With r²SCAN+rVV10, we obtain for the band of the O-H stretch of weakly hydrogen-bonded OH bonded to two Hf (one mode per cell) at the reacting site before the step O-H* + O-MoO2Cl* → (O)2MoO2* + HCl (earlier: MoO2Cl2 binds at O-H and loses Cl as HCl) on hydroxylated monoclinic HfO2(001), with 7.6 bridging OH per nm² (1.1 nm² cell) (remark: such values missed their lab check in r2SCAN+rVV10; rough for a hydrogen-bonded group) a band position with Morse anharmonic correction of 3535 cm^-1. With r²SCAN+rVV10, we obtain for the band of the O-H stretch of hydrogen-bonded OH bonded to Si (one mode per cell) at the reacting site after the step O-HfI3* + H2S → O-HfI2(SH)* + HI (earlier: HfI4 binds at O-H and loses I as HI) on α-cristobalite SiO2(101) with 4.9 single silanols per nm² (1.6 nm² cell) (remark: such values missed their lab check in r2SCAN+rVV10; the product may have lower forms; rough for a hydrogen-bonded group) a band position with Morse anharmonic correction of 3169 cm^-1. Calculations on the band of the O-H stretch of hydrogen-bonded OH bonded to In and Zn (one mode per cell) at the reacting site before the step O-H* + AlMe3 → O-AlMe2* + CH4 on a-InGaZnO4 terminated by OH at an areal density of 6.9 nm⁻² (lateral cell size 1.2 nm²) with r²SCAN+rVV10 (remark: such values missed their lab check in r2SCAN+rVV10; one small patch, and a learned potential made the glass; rough for a hydrogen-bonded group) yield a band position with Morse anharmonic correction of 3484 cm^-1.